Calculated properties

According to ωB97M-V/SMD//B3LYP-D4 with no outer waters, the monocation [Co(C6H6O7)(H2O)3]⁺ in water solution (octahedral, singlet, ligand bound by 1 alcohol OH and 2 carboxyl O, protonated at carboxyl O and coordinated alcohol O; ligand, in any protonation state: citrate) (remark: a species may have a lower form) has a Wiberg bond order from Co to the ligand's carboxyl O of 0.46, a Wiberg bond order from Co to the ligand's alcohol OH of 0.37, a lowest Wiberg bond order from Co to water of 0.29 and a highest Wiberg bond order from Co to water of 0.32. According to ωB97M-V/SMD//B3LYP-D4 with no outer waters, aqueous [Co(C2H3O2)3(H2O)3]⁻ (octahedral, quartet, ligand bound by 3 carboxyl O; ligand, in any protonation state: acetate) has a Wiberg bond order from Co to the ligand's carboxyl O of 0.18 and a Wiberg bond order from Co to water of 0.15.